Computed values

polar orthorhombic ZrO2 (space group 29) with a cation-site Ti fraction of 6.25% ((001) epitaxial film, 0% biaxial strain, alloy modeled by one Zr30Ti2O64 SQS) was studied in r²SCAN+rVV10, where its ECN(Ti) equals 5.7, its mean bond length of titanium atoms equals 2.004 Å, its ECN(Zr) equals 6.7, its mean bond length of zirconium atoms equals 2.143 Å, its ECN(O) equals 3.3 and its mean bond length of oxygen atoms equals 2.131 Å.

polar orthorhombic (Pca21) ZrO2 with Ti on 3.12% of the cation sites (stress-free, one quasi-random Zr31TiO64 cell) was studied in r²SCAN+rVV10, where its ECN(Ti) equals 5.8, its mean bond length of titanium atoms equals 2.013 Å, its ECN(Zr) equals 6.7, its mean bond length of zirconium atoms equals 2.145 Å, its ECN(O) equals 3.4 and its mean bond length of oxygen atoms equals 2.139 Å.